At the r2SCAN+rVV10 level, Mn2SeS in R-3m shows an electron effective mass for density of states calculations of 3.44 m_0, a lightest principal electron mass of 1.19 m_0, a heaviest principal electron mass of 2.63 m_0, a vertical energy gap from the conduction band edge to the next band up of 0.63 eV, a hole density-of-states effective mass of 0.82 m_0 and a minimum eigenvalue of the hole effective-mass tensor of 0.31 m_0.

At the r2SCAN+rVV10 level, SrAl2C2 in P-3m1 shows an electron effective mass for density of states calculations of 1.06 m_0, a lightest principal electron mass of 0.28 m_0, a heaviest principal electron mass of 0.99 m_0, a vertical energy gap from the conduction band edge to the next band up of 3.85 eV, a hole density-of-states effective mass of 1.76 m_0 and a minimum eigenvalue of the hole effective-mass tensor of 0.67 m_0.

At the r2SCAN level, andalusite (Al2SiO5) shows an electron effective mass for density of states calculations of 0.47 m_0, a lightest principal electron mass of 0.46 m_0, a heaviest principal electron mass of 0.49 m_0, a vertical energy gap from the conduction band edge to the next band up of 2.11 eV, a hole density-of-states effective mass of 4.32 m_0 and a minimum eigenvalue of the hole effective-mass tensor of 2.43 m_0.

According to r2SCAN+rVV10, CsRbPb2Br6 in Pm has an electron effective mass for density of states calculations of 0.51 m_0, a lightest principal electron mass of 0.10 m_0, a heaviest principal electron mass of 1.28 m_0, a vertical energy gap from the conduction band edge to the next band up of 0.29 eV, a hole density-of-states effective mass of 0.31 m_0 and a minimum eigenvalue of the hole effective-mass tensor of 0.23 m_0.

At the r2SCAN level, GaSi2P in R3m shows an electron effective mass for density of states calculations of 1.27 m_0, a lightest principal electron mass of 0.30 m_0, a heaviest principal electron mass of 0.33 m_0, a vertical energy gap from the conduction band edge to the next band up of 0.60 eV, a hole density-of-states effective mass of 0.89 m_0 and a minimum eigenvalue of the hole effective-mass tensor of 0.24 m_0.

At the r2SCAN level, InS (indium(II) sulfide) in Pnnm shows an electron effective mass for density of states calculations of 0.69 m_0, a lightest principal electron mass of 0.23 m_0, a heaviest principal electron mass of 0.75 m_0, a vertical energy gap from the conduction band edge to the next band up of 0.89 eV, a hole density-of-states effective mass of 1.06 m_0 and a minimum eigenvalue of the hole effective-mass tensor of 0.38 m_0. In the lab, it shows an electron mass of 0.4 m_e (orthorhombic).

At the r2SCAN level, zinc orthosilicate phase II shows an electron effective mass for density of states calculations of 0.36 m_0, a lightest principal electron mass of 0.36 m_0, a heaviest principal electron mass of 0.38 m_0, a vertical energy gap from the conduction band edge to the next band up of 3.92 eV, a hole density-of-states effective mass of 15.28 m_0 and a minimum eigenvalue of the hole effective-mass tensor of 4.28 m_0.

According to r2SCAN+rVV10, CsCu2Cl3 in Cmcm has an electron effective mass for density of states calculations of 0.44 m_0, a lightest principal electron mass of 0.45 m_0, a heaviest principal electron mass of 0.45 m_0, a vertical energy gap from the conduction band edge to the next band up of 2.00 eV, a hole density-of-states effective mass of 4.96 m_0 and a minimum eigenvalue of the hole effective-mass tensor of 5.16 m_0.